DFT results

We ran r2SCAN on an O atom (bonded to 2 Ga and 1 Zn; 3.75 Å from the defect) at interstitial H (charge -1; as a hydroxyl; nearest metals Ga at 2.3 Å, Ga at 2.5 Å, In at 2.7 Å, In at 2.9 Å and Ga at 2.9 Å) in a-InGaZnO₄ model prepared by cooling at 3 K/ps (remark: such values missed their lab check; a learned potential made the glass; it may ionize in a larger cell; metals trap two of the electrons, and in HSE06 such forms are almost never as stable as charge +1; includes a lasting rearrangement of the glass) and found that its electric quadrupole coupling constant C_Q of the O-17 nucleus is 4.75 MHz and its EFG asymmetry parameter η is 0.47.